DFT results

[PBEsol] CoFe₃MnNi₃ [Imm2], same cell size and shape as MnFe₃PtNi₃: magnetic moment = 1.80 μB per atom
[rev-vdW-DF2] Ca5PdAg4 [P4/mmm], +1% uniaxial strain along [100], other dimensions held: density of states within about 0.2 eV of the Fermi level = 0.600 states/eV per atom
[MS-PBEl] GeLi₂S₃ [Imm2]: electron effective mass = 0.46 electron masses
[PBEsol] AgGa₅In [P4/mmm], ε_biax = -2.4% in the (110) plane: density of states within about 0.2 eV of the Fermi level = 0.389 states/eV per atom, energy relative to the unstrained cell = 0.783 meV/atom, mean in-plane stress, positive in tension = -0.758 GPa
[PBEsol] Pb₄S₂Sn₃Te₅ [Cm]: formation energy = -0.37 eV per atom
[RPA@r²SCAN] GaLiPdPt [P4mm]: formation energy = -0.63 eV per atom
[r2SCAN] TiMoAs2 [Pmc21], -2% uniaxial strain along [001]: longest distance from Ti to its first shell of neighbours = 2.959 Å, mean transverse strain = 0.627 %
[SevenNet-l3i5 (machine-learned potential)] CoFeLa₆Sn₂ [I4mm], [100] axis strained uniaxially by -2% (remark: doubtful): volume = 31.0 Å³ per atom
[CAM-B3LYP] As₂CuO₆ [P1̄], [010] axis strained uniaxially by -0.8%: magnetic moment = 0.11 μB per atom
[LDA] Cr3Co [Pm-3n], +1.6% uniaxial strain along [001] (remark: doubtful): magnetocrystalline anisotropy (positive for an easy axis) = -0.003 meV/atom, magnetocrystalline anisotropy per volume (positive for an easy axis) = -0.051 MJ/m³, orbital moment of the most magnetic element = 0.020 μB, energy relative to the unstrained cell = 3.603 meV/atom, uniaxial stress, positive in tension = 6.854 GPa
[r²SCAN0] VGaF3 [Pm-3m], -1% biaxial strain in the (001) plane: largest spin moment on one atom = 2.418 μB, energy relative to the unstrained cell = 1.746 meV/atom, mean in-plane stress, positive in tension = -2.055 GPa
[HSE06+BSE] Kr [Fm3̄m]: binding energy of the lowest direct exciton = 2.047 eV, energy of the lowest bright exciton = 6.600 eV, onset of strong absorption (10 per μm) = 6.369 eV, reflectance at 589 nm = 3.656 %, refractive index at 589 nm = 1.473; vs experimental value: Kr (solid, Fm-3m): exciton binding energy 1.5 eV (Frenkel exciton ground state), refractive index 1.367 (at 589 nm, 67 K)
[LDA] HfIn2F8 [C2/m]: hole mass (harmonic mean over directions) = 1.333 m_e
[r2SCAN] AlYZn [P6₃/mmc]: volume = 20.7 Å³ per atom
[PBEsol] Pd3Pt2Fe3 [R-3m] (remark: not the ground state; without LO-TO splitting): highest zone-center phonon = 253 cm⁻¹
[r2SCAN] Ti5Pb [Cmmm]: formation energy = -0.09 eV per atom
[HSE06+D3(BJ)] 1T-NbS₂, at 1.5 gigapascals: calculated band gap = 0.00 eV; vs experimental value: NbS2 (2H, P63/mmc) at ambient pressure: band gap 0 eV (a metal, no gap)
[PET-MAD-S 1.6 (machine-learned potential)] GaN₄ScY₂ [Pmmm]: bulk modulus = 169 GPa
[PBEsol] CoPd4In [Cmmm]: volume = 14.7 Å³ per atom
[r2SCAN] Ba3Mg2Cu2As4 [P-3m1], +1% uniaxial strain along [11-20]: energy relative to the unstrained cell = 0.686 meV/atom, uniaxial stress, positive in tension = 0.892 GPa
[HSE06] ordered PbS₀.₂Se₀.₈ [C2/m], ε_biax = +2% in the (001) plane: calculated band gap = 0.65 eV
[MACE-MPA-0 (machine-learned potential)] ordered Mg₀.₅Zn₀.₅O [I4̄2d]: volume = 12.3 Å³ per atom
[HSE06] delta-Al₃Ni₂ [P3̄m1], +2.25% [11̄00]/[0001] shear strain: calculated band gap = 0.00 eV
[PET-OMat-S (machine-learned potential)] SeSnSr₃ [Pm3̄m]: volume = 39.5 Å³ per atom